Simulation summary

crystal  symmetry  case  method  remark  slope of the formation energy with tensile biaxial strain in the (001) plane (charge +2, Fermi level at the valence band top) [meV/%]  slope of the formation energy with tensile strain under uniaxial stress along [100] (charge +2, Fermi level at the valence band top) [meV/%]
HfO2  Pca21  C on O's site next to Sc on Hf's site, in its lowest form at each charge  HSE06  the supercell may bias an open shell's anisotropy; not checked against measurements  -109  -22